DFT results

According to r²SCAN, rhombohedral Y3ThRu4 in R-3m, #166 has a formation energy of -0.4 eV per atom.